DFT results

With MACE-MPA-0 (machine-learned potential), we obtain for GaAl2B2N5 (Imm2) a Voigt–Reuss–Hill shear modulus of 128.8 GPa, an isotropic Young's modulus in the Voigt–Reuss–Hill (VRH) scheme of 322.3 GPa, a Voigt-Reuss-Hill Poisson ratio ν_VRH of 0.252, a theoretical Vickers hardness (H_v, empirical model) of 19.45 GPa, a longitudinal sound velocity v_l (polycrystalline) of 9.731 km/s and a transverse sound velocity v_t of the polycrystalline aggregate of 5.606 km/s.